Simulation summary

trigonal LuGeTe<sub>3</sub> (P-31m, No. 162) by LMBJ → harmonic average of the effective mass of holes over crystal directions 0.370 mₑ
triclinic H<sub>2</sub>InCl<sub>5</sub> (P1, No. 1) by DFT-LDA → harmonic average of the effective mass of holes over crystal directions 1.270 mₑ
monoclinic TiPt<sub>2</sub>S<sub>6</sub> (C2/m, No. 12) by r²SCAN+D3(BJ) → harmonic average of the effective mass of holes over crystal directions 1.188 mₑ
trigonal HgSnS (P3m1, No. 156) by MS0 (remark: doubtful: the gap is so narrow that the bands may be inverted) → harmonic average of the effective mass of holes over crystal directions 0.482 mₑ
monoclinic ordered GeI<sub>0.75</sub>Br<sub>1.25</sub> (Cm, No. 8) by DFT-LDA (remark: doubtful) → harmonic average of the effective mass of holes over crystal directions 1.000 mₑ
triclinic Hg<sub>2</sub>PI<sub>2</sub> (P-1, No. 2) by rVV10 → harmonic average of the effective mass of holes over crystal directions 0.967 mₑ, polycrystalline shear modulus in the Voigt-Reuss-Hill approximation 8.82 GPa, polycrystalline Young's modulus (Hill) 22.98 GPa, ν<sub>H</sub> 0.302, speed of sound (longitudinal, polycrystalline) 2.132 km/s
rhombohedral Zn<sub>3</sub>InGaS<sub>6</sub> (R3m, No. 160) by DFT-LDA → harmonic average of the effective mass of holes over crystal directions 0.361 mₑ
LaBr2I (R-3m) by DFT-LDA → harmonic average of the effective mass of holes over crystal directions 1.019 mₑ
LiScSe2 (R-3m) by AM05 → harmonic average of the effective mass of holes over crystal directions 0.374 mₑ
tetragonal BeCdGe<sub>2</sub>P<sub>4</sub> (I-4, No. 82) by PBEsol+D3 → harmonic average of the effective mass of holes over crystal directions 0.223 mₑ
rhombohedral Ba<sub>3</sub>SiSe<sub>4</sub>O (R3m, No. 160) by r²SCAN (remark: doubtful: two programs disagree under PBEsol) → harmonic average of the effective mass of holes over crystal directions 1.654 mₑ
orthorhombic perovskite yttrium indium oxide by GAM → harmonic average of the effective mass of holes over crystal directions 1.434 mₑ
rhombohedral In<sub>3</sub>Ga<sub>3</sub>AlP<sub>7</sub> (R3m, No. 160) by DFT-LDA → harmonic average of the effective mass of holes over crystal directions 0.223 mₑ
trigonal Ge<sub>2</sub>NiCl<sub>6</sub> (P-3, No. 147) by rVV10 → harmonic average of the effective mass of holes over crystal directions 1.707 mₑ, polycrystalline shear modulus in the Voigt-Reuss-Hill approximation 9.35 GPa, polycrystalline Young's modulus (Hill) 24.30 GPa, c<sub>11</sub> 57.29 GPa, c<sub>12</sub> 21.81 GPa, c<sub>13</sub> 8.71 GPa
CaOCl (C2/m) by optB88-vdW → harmonic average of the effective mass of holes over crystal directions 2.563 mₑ
tetragonal FrTl<sub>2</sub>NbSe<sub>4</sub> (I-42m, No. 121) by mBEEF → harmonic average of the effective mass of holes over crystal directions 0.724 mₑ